Simulation summary

1. Ti6AlGeN2 (Fm-3m): r2SCAN atomic volume 13.9 Å³/atom
2. Sc3Ag2Zn2 (I4mm, #107): r2SCAN atomic volume 18.6 Å³/atom